Calculated properties

Formula & Case & Functional & Remark & q$_{Bader}$(attacked As) [e] & net atomic charge of the leaving Se from Bader analysis [e] & Partial charge (Bader) on the molecule's N [e] & net Bader charge on the transferring H [e] \\
\hline
amorphous As2Se3 & reaction As-Se + NH3 → As-NH2 + H-Se of one molecule with one As-Se bond, at one 2.5 Å bond picked as typical, with the attacked As bonded to 3 Se, and the leaving Se to 2 As at an angle of 88° to the bond, in the product & r2SCAN+rVV10 & a learned potential made the glass; the attacked bond doesn't fully break & 0.97 & -0.14 & -1.32 & -0.02 \\